First-principles data

With PW91, we obtain for a bismuth atom occupying a tin lattice site in orthorhombic SnGeSi2O8 (Pmmm, No. 47) (1 in 4) (remark: doubtful: the moment doesn't fit the electron count, so bands are partly filled on this k-mesh) a total spin magnetic moment of the cell of 0.765 Bohr magnetons and a largest atomic spin magnetic moment of 0.141 Bohr magnetons.
With DFT (LDA), we obtain for the (0001) surface plane of trigonal Fe-Co compound FeCo2 (P-3m1, No. 164) (18.5 Å film) an average DOS within approximately ±0.2 eV of the Fermi level of 1.415 states/eV per atom, a spin polarisation in the vicinity of the Fermi level of -48.85 % and a largest atomic spin magnetic moment of 2.290 Bohr magnetons.
Calculations on a neutral Sb interstitial in In4AlAs4Sb (Cm) (30-atom cell) with DFT (LDA) (remark: doubtful) yield a total spin magnetic moment of the cell of 0.000 Bohr magnetons and a largest atomic spin magnetic moment of 0.000 Bohr magnetons.
Calculations on rock-salt ZrN (Fm-3m) with BLYP yield an average DOS within approximately ±0.2 eV of the Fermi level of 0.342 states/eV per atom and an average v_F of 9.960 10⁵ m/s.
With hybrid DFT (HSE06), we obtain for the (110) surface plane of tetragonal barium strontium bismuth chloride BaSrBiCl (P4/mmm, No. 123) (9.9 Å film) an IP of 3.46 eV.
Calculations on rhombohedral potassium indium sulfide KInS2 (R-3m, No. 166) with HSE06@PBE yield a calculated smallest direct gap of 3.003 eV.
Calculations on Li2CoTiO4 (C2/m) with rigid-ion Morse (force field) yield an average volume per atom of 9.3 Å^3/atom.
With DFT-PBE, we obtain for the (110) surface plane of cubic Zr-Os compound ZrOs (Pm-3m, No. 221) (7.0 Å film) a surface formation energy of 2.40 J/m².
With PW91, we obtain for a neutral missing tin atom (site 2 of 2) in orthorhombic Sn2GeSiO8 (Cmm2, No. 35) (24-atom cell) a calculated widest gap in the density of states around E_F of 1.348 eV and a calculated highest occupied to lowest unoccupied eigenvalue gap of 0.000 eV.
With revPBE+D3(BJ), we obtain for an aluminum atom occupying a cadmium lattice site (site 1 of 5) in monoclinic Cd5ZnSSe5 (Pm, No. 6) (10% Al) a calculated widest gap in the density of states around E_F of 0.736 eV and a calculated highest occupied to lowest unoccupied eigenvalue gap of 0.000 eV.
Calculations on tetragonal HfZrGe2O8 (I-4, No. 82) with DFT-PBE yield a calculated widest gap in the density of states around E_F of 3.908 eV and a calculated highest occupied to lowest unoccupied eigenvalue gap of 3.908 eV.
Calculations on a neutral missing aluminum atom (4-fold site) in monoclinic La3Al3N2O6 (Cm, No. 8) (28-atom cell) with DFT-PBEsol yield a calculated widest gap in the density of states around E_F of 1.876 eV and a calculated highest occupied to lowest unoccupied eigenvalue gap of 0.000 eV.
With DFT-PBEsol, we obtain for the (311) surface plane of fluorite-type platinum dialuminide (Fm-3m, No. 225) (10.7 Å film) a workfunction of 4.43 eV.
Calculations on the (11-20) surface of LaLuO3 (P3m1) (7.5 Å film) with DFT-PBEsol yield an average nearest-neighbor distance ⟨d_NN⟩ of 2.177 Å, a slab thickness between the outermost nuclei of 5.949 Å and a min. internuclear distance of 2.102 Å.
With DFT-PBEsol, we obtain for the (010) surface of Ti3MoN2 (Imm2) (6.2 Å film) a surface formation energy of 2.12 J/m².
Calculations on the (010) surface plane of monoclinic cadmium zinc sulfide Cd3Zn2S5 (Cm, No. 8) (6.0 Å film) with DFT-PBE yield a CBM depth below vacuum of 4.00 eV.
Calculations on hexagonal molybdenum mononitride (P6_3/mmc, No. 194) with DFT (r2SCAN) yield an a of 2.845 Å and a c lattice constant of 11.40 Å.
With revPBE, we obtain for an arsenic atom occupying a tin lattice site (next to 2 Ge and 2 Sn) in orthorhombic Sn2GeSi (Pmm2, No. 25) (under +0.5% of biaxial strain in the (001) plane ({001} on the underlying tetragonal axes), 25% As) an average DOS within approximately ±0.4 eV of the Fermi level of 0.333 states/eV per atom.
Calculations on the (11-20) surface of MoRu (P-6m2) (6.9 Å film) with DFT-PBEsol yield an average nearest-neighbor distance ⟨d_NN⟩ of 2.582 Å, a slab thickness between the outermost nuclei of 5.286 Å and a min. internuclear distance of 2.555 Å.
Calculations on monoclinic Ge4NF4Cl (Cm, No. 8) with DFT (LDA) yield a calculated band gap of 2.46 eV.
With rev-vdW-DF2, we obtain for a two-dimensional (2D) nanosheet of monoclinic hafnium tin sulfide HfSnS4 (P2/m, No. 10) (2 layers) a cleavage energy of 0.30 J/m².
With DFT-PBE, we obtain for the (100) surface plane of orthorhombic Mn-Fe-Pd-Ni compound MnFePdNi (Ama2, No. 40) (4.3 Å film) a workfunction of 4.51 eV.
With DFT-PBEsol, we obtain for a two-dimensional (2D) nanosheet of zinc tin oxide ZnSn3O4 (remark: doubtful) a CBM depth below vacuum of 2.81 eV.
Calculations on WZr3Se8 (Pmm2) with GFN1-xTB (tight binding) (remark: doubtful: it relaxed to a cell whose proportions differ from the given one's by over 8%) yield an average volume per atom of 22.6 Å^3/atom.